Calculated properties

At the r²SCAN level, Mo on Si sites of the (131) twin boundary in the C54 polymorph of TiSi$_2$ (2.74 solute atoms nm⁻², cell setting with a shortest and c longest) shows a shortest Mo-Si distance of 2.45 Å, a shortest Mo-Ti distance of 2.77 Å, a Bader charge of the Mo solute of 0.03 e and an expansion normal to the boundary, relative to the clean one of 0.12 Å.